Compound, Symmetry, System, Theory, Result, experimental value
beta-Ca3Al2N4, -, -, GGA-PBE, lattice constant a 10.61 Å; lattice constant b 8.299 Å; lattice constant c 5.543 Å; density 3.134 g/cm³; mean distance to the nearest neighbour 2.096 Å; β of the conventional cell 92.14 °, "Ca3Al2N4 (monoclinic, first polymorph): density = 3.097 g/cm³ (single crystal, calculated from X-ray cell)"
FePt2Ni9, P4/mmm, +1% uniaxial strain along [001], GGA-PBE, lattice constant a 3.608 Å; lattice constant c 10.94 Å; density 11.36 g/cm³; mean distance to the nearest neighbour 2.525 Å; shortest distance from Ni to its first shell of neighbours 2.498 Å; longest distance from Ni to its first shell of neighbours 2.621 Å, -